Computed values

Formula & Space group & Case & Method & Remark & Result \\
\hline
SrCoO5As & No. 15 & - & r²SCAN+U & - & bulk modulus K 109 GPa \\
LiAuTe (lithium gold telluride) & No. 216 & - & r²SCAN+rVV10 & - & average volume per atom 22.0 Å^3/atom \\
Zr-Cu compound Zr3Cu5 & No. 4 & - & r2SCAN & the magnetic order is undecided & magnetic moment 0.01 μ_B/atom \\
ZrV2O6 & Cm & - & r²SCAN+U & - & largest local moment 0.76 μ_B; saturation magnetic polarisation J_s 0.00 T; FM stabilisation energy against the most favourable competing order -5 meV per magnetic atom \\
Y2Ge & P-3m1 & - & r2SCAN & - & largest local moment 0.08 μ_B; saturation magnetic polarisation J_s 0.00 T; magnitude of the spin polarisation of the Fermi-level density of states 0.00 % \\
CuCd2AuS4 (copper cadmium gold sulfide) & No. 65 & - & r²SCANh & - & theoretical direct band gap 0.98 eV; ρ 6.60 g/cm^3; energy relative to competing phases 105 meV/atom \\
Mn2MgSbN & No. 123 & - & r2SCAN & not an altermagnet & degree of spin polarisation of a current flowing in the best direction 0.00 %; max. AM spin splitting 0.00 eV; average altermagnetic (AM) splitting of opposite-spin bands 0.000 eV \\
Cs7TlMg4CoMn3C24N24 & No. 160 & - & r2SCAN & the magnetic order is undecided & largest local moment 0.59 μ_B; saturation magnetic polarisation J_s 0.02 T; magnitude of the spin polarisation of the Fermi-level density of states 100 %; FM stabilisation energy against the most favourable competing order 1 meV per magnetic atom \\
Y3ThH6 (yttrium thorium hydride) & No. 166 & - & r²SCANh & - & average volume per atom 13.9 Å^3/atom \\
NiPd3Cu4 & Im-3m & double counting: fixed, bands: r2scan, kelvin: 600 & r²SCAN+DMFT at 600 K with a fixed double counting & - & magnetic-ion PDOS normalized to the total DOS at the poorer DMFT gap edge (0 when the gap is absent or determined by a wide band) 0.00 % \\
Ni2AlZr2N5 & C2/m & - & r2SCAN & - & theoretical direct band gap 1.39 eV \\
AuGeSe3 & P21/c & - & r²SCAN+rVV10 & - & average volume per atom 27.0 Å^3/atom \\